DFT results

Compound	Space group	Case	Functional	Remark	Result	observed
PdGeS3	Cmc2_1, no. 36	-	LDA	-	calculated energy gap 0.6 eV	-
TiCoNi2Al4	P4/mmm, no. 123	neutral Al vacancy, 32-atom cell	HSEsol	-	density of states N(E) averaged over approximately E_F ± 0.4 eV 0.323 states/eV per atom	-
InSbSe	-	Pb substituting for Sb (site 2 of 2) in a sheet, 1 in 12	HSE	doubtful	electron affinity (EA) 4.7 eV	-
PbSn2SSe2	I4/mmm, no. 139	neutral S vacancy, 30-atom cell, from the pure elements	SCAN+rVV10	doubtful: it includes the strain energy of another functional's geometry	E_form 2.5 eV	-
Y5Ru2Ga	Fmmm, no. 69	Cd substituting for Ga, 1 in 4	r²SCAN	-	density of states N(E) averaged over approximately E_F ± 0.4 eV 0.702 states/eV per atom	-
tin disulfide	R-3m, no. 166	Lu substituting for Sn (site 1 of 2), 1 in 12	HLE17	-	net μ_spin per cell 1 μB; largest on-site spin moment 0.094 μB	-
Ti2CF2 MXene	-	atomically thin sheet, 2 layers	mBEEF	-	density of states N(E) averaged over approximately E_F ± 0.2 eV 0.357 states/eV per atom	-
Ta2NbWS8	Pmm2	Br substituting for S (site 4 of 4), 1 in 32	r2SCAN+D3(BJ)+SOC	doubtful: it includes the strain energy of another functional's geometry	ΔE_sub -0.1 eV	-
ordered Cu2Si0.5Ge0.5	Imma, no. 74	-	LDA	doubtful: it includes the strain energy of another functional's geometry	ΔH_f 0.0 eV/atom	-
LaIrPdGa2	P4/nmm	neutral Pd vacancy, 30-atom cell, from the pure elements	PET-OMat-S (machine-learned potential)	-	E_form 1.4 eV	-
Cd2Zn4S3Se3	P3m1, no. 156	neutral Zn-on-Se antisite defect (site 1 of 3), 48-atom cell, from the pure elements	r2SCAN+D4	doubtful: it includes the strain energy of another functional's geometry	E_form 4.7 eV	-
TaNb5Co7	R3m, no. 160	Sn substituting for Nb (site 5 of 5), 20% Sn	r²SCAN	doubtful: the cells may be in different spin or electronic states, so their differences needn't come from the stated change	density of states N(E) averaged over approximately E_F ± 0.4 eV 0.925 states/eV per atom; net μ_spin per cell 11.03 μB	-
ordered HgSn0.5Si0.5As2	I-4, no. 82	-	MACE-MPA-0+D3(BJ) (machine-learned potential)	without LO-TO splitting	highest phonon wavenumber at q = 0 (without LO–TO splitting) 348 cm⁻¹	-
delta3-molybdenum mononitride	-	-	r²SCAN	-	density of states N(E) averaged over approximately E_F ± 0.4 eV 0.365 states/eV per atom	-
Li3AgO4	Pmmm, no. 47	-	SevenNet-l3i5 (machine-learned potential)	-	highest phonon frequency at q = 0 for the cell used in the calculation 877.7 cm⁻¹	-
Ta2WMoC4	P3m1	-	MACE-MPA-0 (machine-learned potential)	-	average volume per atom 11 A^3/atom	-
Ba8AuAg3	R-3m, no. 166	neutral Ag vacancy, 24-atom cell, from the pure elements	HSE	doubtful: it includes the strain energy of another functional's geometry	E_form 0.3 eV	-
HfTaMn2	P4/mmm, no. 123	-	r²SCAN	-	lattice parameter a 3.089 Å; cell length c 6.210 Å	-
La3Y12Sc	P4/mmm	neutral Y vacancy (site 1 of 5), 32-atom cell, from the pure elements	GGA-PBEsol	-	E_form 1.8 eV	-
Zr2TiN2	C2/m	(010) surface, 4.6 Å film	GGA-PBEsol	-	calculated energy gap 0.0 eV	-
Ba2AuSe	Pmmn	-	GGA-PBEsol	-	ΔH_f -1.3 eV/atom	-
zirconia	P4_2/nmc, no. 137	Ca substituting for Zr, 1 in 16	r²SCAN	-	calculated largest gap near E_F 4.548 eV; calculated energy separation between the highest filled and lowest empty states 0.000 eV	undoped ZrO2 (tetragonal, P42/nmc): band gap 5.8 eV
Sc2Ag2C(11-20) surface	R-3m, no. 166	9.7 Å film	r2SCAN+rVV10	-	surface energy 1.6 J/m^2	-
Ni3Sn2Sb2	P1, no. 1	neutral Ni vacancy (next to 2 Ni, 3 Sb and 3 Sn), 35-atom cell	r²SCAN	-	density of states N(E) averaged over approximately E_F ± 0.4 eV 0.408 states/eV per atom	-